Calculated properties

Q: What does rev-vdW-DF2 give for ScNbSn in #129?
A: The formation energy from the elements is -0.4 eV atom⁻¹.

Task: estimate the r2SCAN+rVV10 result for Lu2BiSbO6 in #146.
Answer: formation energy from the elements -2.6 eV atom⁻¹

Q: What does DFT-r2SCAN give for Sc3AgAl2 in #123?
A: The formation energy from the elements is -0.4 eV atom⁻¹.

Q: What does PET-MAD-S 1.6 (machine-learned potential) give for Ti3RuCN3 in R3m?
A: The formation energy from the elements is -1.3 eV atom⁻¹.

Task: estimate the DFT-PBEsol result for Cs2LiAg3Cl4I2 in #1.
Answer: formation energy from the elements -1.2 eV atom⁻¹

Task: estimate the PET-OMat-S (machine-learned potential) result for CaMgGa3 in #119.
Answer: formation energy from the elements -0.4 eV atom⁻¹

Task: estimate the DFT-r2SCAN result for Mn2InB2 in #65.
Answer: formation energy from the elements 0.0 eV atom⁻¹

Task: estimate the vdW-DF-C09 result for VHfCN in #129 (remark: doubtful: it includes the strain energy of another functional's geometry).
Answer: formation energy from the elements -1.3 eV atom⁻¹